Calculations on an unsupported 1.42-nm-thick nanosheet with (111) faces, made of cubic Ag [Fm-3m] (6 monolayers) with PBEsol on rescaled r2SCAN geometries (remark: not checked against measurements) yield an excess energy over the bulk crystal (0 K) of 0.149 eV/atom and an excess energy per nominal surface area (0 K) of 1.01 J/m².